Computed values

binary-encounter-Bethe (BEB) theory on G0W0 levels//ωB97X-D3(BJ) predicts that gaseous WF5(OiPr) (name: pentafluoro(isopropoxo)tungsten) (remark: not checked against measurements) has a rate coefficient for ionization by electron impact (Maxwell–Boltzmann distribution, k_BT_e = 2 eV) of 9e-17 m³/s, a rate coefficient for ionization by electron impact (Maxwell–Boltzmann distribution, k_BT_e = 3 eV) of 1.3e-15 m³/s, a rate coefficient for ionization by electron impact (Maxwell–Boltzmann distribution, k_BT_e = 5 eV) of 1.3e-14 m³/s and a rate coefficient for ionization by electron impact (Maxwell–Boltzmann distribution, k_BT_e = 10 eV) of 9.3e-14 m³/s.

binary-encounter-Bethe (BEB) theory on G0W0 levels//ωB97X-D3(BJ) predicts that gaseous Si(OH)2(OMe) (name: dihydroxo(methoxo)silicon) (remark: not checked against measurements) has a rate coefficient for ionization by electron impact (Maxwell–Boltzmann distribution, k_BT_e = 2 eV) of 2.8e-16 m³/s, a rate coefficient for ionization by electron impact (Maxwell–Boltzmann distribution, k_BT_e = 3 eV) of 2.1e-15 m³/s, a rate coefficient for ionization by electron impact (Maxwell–Boltzmann distribution, k_BT_e = 5 eV) of 1.3e-14 m³/s and a rate coefficient for ionization by electron impact (Maxwell–Boltzmann distribution, k_BT_e = 10 eV) of 7.3e-14 m³/s.

binary-encounter-Bethe (BEB) theory on G0W0 levels//ωB97X-D3(BJ) predicts that gaseous Zr(OiPr)2 (name: diisopropoxozirconium) (remark: not checked against measurements; a ground state's spin is unsure; spin-contaminated) has a rate coefficient for ionization by electron impact (Maxwell–Boltzmann distribution, k_BT_e = 2 eV) of 3.1e-15 m³/s, a rate coefficient for ionization by electron impact (Maxwell–Boltzmann distribution, k_BT_e = 3 eV) of 1.3e-14 m³/s, a rate coefficient for ionization by electron impact (Maxwell–Boltzmann distribution, k_BT_e = 5 eV) of 5.4e-14 m³/s and a rate coefficient for ionization by electron impact (Maxwell–Boltzmann distribution, k_BT_e = 10 eV) of 2.2e-13 m³/s.

binary-encounter-Bethe (BEB) theory on G0W0 levels//ωB97X-D3(BJ) predicts that gaseous As2H4 (name: diarsane) (remark: not checked against measurements) has a rate coefficient for ionization by electron impact (Maxwell–Boltzmann distribution, k_BT_e = 2 eV) of 5e-16 m³/s, a rate coefficient for ionization by electron impact (Maxwell–Boltzmann distribution, k_BT_e = 3 eV) of 3.6e-15 m³/s, a rate coefficient for ionization by electron impact (Maxwell–Boltzmann distribution, k_BT_e = 5 eV) of 2e-14 m³/s and a rate coefficient for ionization by electron impact (Maxwell–Boltzmann distribution, k_BT_e = 10 eV) of 9.1e-14 m³/s.

binary-encounter-Bethe (BEB) theory on G0W0 levels//ωB97X-D3(BJ) predicts that gaseous TeH(NEtMe) (name: (ethylmethylamido)hydridotellurium) (remark: not checked against measurements) has a rate coefficient for ionization by electron impact (Maxwell–Boltzmann distribution, k_BT_e = 2 eV) of 9.5e-16 m³/s, a rate coefficient for ionization by electron impact (Maxwell–Boltzmann distribution, k_BT_e = 3 eV) of 5.9e-15 m³/s, a rate coefficient for ionization by electron impact (Maxwell–Boltzmann distribution, k_BT_e = 5 eV) of 3.1e-14 m³/s and a rate coefficient for ionization by electron impact (Maxwell–Boltzmann distribution, k_BT_e = 10 eV) of 1.4e-13 m³/s.

binary-encounter-Bethe (BEB) theory on G0W0 levels//ωB97X-D3(BJ) gives gaseous SiHI (name: iodosilylene) (remark: not checked against measurements) a rate coefficient for ionization by electron impact (Maxwell–Boltzmann distribution, k_BT_e = 2 eV) of 6.3e-16 m³/s, a rate coefficient for ionization by electron impact (Maxwell–Boltzmann distribution, k_BT_e = 3 eV) of 4.3e-15 m³/s, a rate coefficient for ionization by electron impact (Maxwell–Boltzmann distribution, k_BT_e = 5 eV) of 2.3e-14 m³/s and a rate coefficient for ionization by electron impact (Maxwell–Boltzmann distribution, k_BT_e = 10 eV) of 9.5e-14 m³/s.

binary-encounter-Bethe (BEB) theory on G0W0 levels//ωB97X-D3(BJ) predicts that gaseous Mn2(CO)10 (name: dimanganese decacarbonyl) (remark: not checked against measurements) has a rate coefficient for ionization by electron impact (Maxwell–Boltzmann distribution, k_BT_e = 2 eV) of 9.4e-16 m³/s, a rate coefficient for ionization by electron impact (Maxwell–Boltzmann distribution, k_BT_e = 3 eV) of 6.2e-15 m³/s, a rate coefficient for ionization by electron impact (Maxwell–Boltzmann distribution, k_BT_e = 5 eV) of 3.8e-14 m³/s and a rate coefficient for ionization by electron impact (Maxwell–Boltzmann distribution, k_BT_e = 10 eV) of 2.1e-13 m³/s.

binary-encounter-Bethe (BEB) theory on G0W0 levels//ωB97X-D3(BJ) gives gaseous Ir(OMe)3 (name: trimethoxoiridium) (remark: not checked against measurements) a rate coefficient for ionization by electron impact (Maxwell–Boltzmann distribution, k_BT_e = 2 eV) of 9.7e-16 m³/s, a rate coefficient for ionization by electron impact (Maxwell–Boltzmann distribution, k_BT_e = 3 eV) of 6.1e-15 m³/s, a rate coefficient for ionization by electron impact (Maxwell–Boltzmann distribution, k_BT_e = 5 eV) of 3.3e-14 m³/s and a rate coefficient for ionization by electron impact (Maxwell–Boltzmann distribution, k_BT_e = 10 eV) of 1.6e-13 m³/s.